Computed values

At the r²SCAN level, Co substituting for Al at the Σ5 (210)[001] symmetric tilt grain boundary in L12 Al3Sc (substituting for Al 1.9 Å from the boundary plane, one solute atom per 1.12 nm²) (remark: not checked against measurements) shows a segregation energy from a substitutional site in bulk Al3Sc (negative if bound) of -0.75 eV.